Simulation summary

Q: What does r2SCAN+rVV10 give for a free-standing (110) film of 5 cation layers cut from polar orthorhombic (Pmn21) HfO2 (indexed on a 3.4 × 5.1 × 3.8 Å cell, at +3% biaxial strain, bare) (remark: not checked against measurements)?
A: The mean nearest-neighbor cation–anion distance in cation layer 1 from the surface (two-face average) is 2.093 Å, the mean nearest-neighbor cation–anion distance in cation layer 2 from the surface (two-face average) is 2.144 Å and the mean nearest-neighbor cation–anion distance in cation layer 3 from the surface (two-face average) is 2.147 Å.

Task: estimate the r2SCAN-D4//PBE0-D3(BJ) result for the gas-phase reaction Ca(allyl)2 → Ca(allyl) + allyl (remark: not checked against measurements).
Answer: bond dissociation enthalpy (BDE) at 298 K 239.4 kJ mol⁻¹